{"formula": "amorphous HfO2 with 6.7 OH groups/nm²", "case": "Hf atom (in C8H25HfN4; bonded to 4 N, and to 2 O of the surface) of reacted Hf(NMe2)4 (turned into C8H25HfN4 (with H from the slab, on Hf and O)), 0.84 nm⁻² coverage", "xc": "r2SCAN ΔSCF on r2SCAN+rVV10 geometries", "remark": "its lab check passed, but had no case like this; one small patch, and a learned potential made the glass; other products may be lower; less sure for a transition metal in a compound", "core-level Hf 4f7/2 binding-energy shift (relative to the substrate's own line) [eV]": 0.04, "initial-state part of the Hf 4f7/2 shift (relative to the substrate's own line) [eV]": 0.00, "final-state (screening) part of the Hf 4f7/2 shift (relative to the substrate's own line) [eV]": 0.04}